DFT results

compound  symmetry  functional  mean atomic volume [Å³ per atom]
Nb3AsN  Pm-3m  LDA  14.4
Cd$_{2}$AuAgCs$_{2}$Se$_{4}$  C2/m  r2SCAN  31.4
SnPbLa$_{2}$O$_{6}$  R$\bar{3}$  PET-OMAD-S (machine-learned potential)  16.6
Al$_{2}$Ru$_{3}$Mo  P4/mmm  PET-OMAD-S (machine-learned potential)  13.6